Computed values

Within r2SCAN ΔSCF on r2SCAN+rVV10 geometries, a surface Mo atom (bonded to O and 10 Mo, and to F and N of the adsorbate; 1.1 Å below the adsorbate-free surface's top heavy atom) beside reacted NF3 (split into N (on Mo) and 3 × F (on Mo)) on O(2×1)/Mo(110) with threefold-hollow adsorption at θ_O = 0.5 (coverage = 0.89/nm2) (remark: its lab check passed, but had no case like this; other products may be lower) is found to have a Mo 3d5/2 core-level binding energy (CLBE, Fermi-level reference, aligned to one measured peak) of 228.30 eV, a Mo 3d5/2 BE shift from the substrate signal of 0.41 eV, a Mo 3d5/2 initial-state shift vs. the substrate line of 0.60 eV and a final-state relaxation term in BE(Mo 3d5/2) − BE(substrate Mo 3d5/2) of -0.19 eV.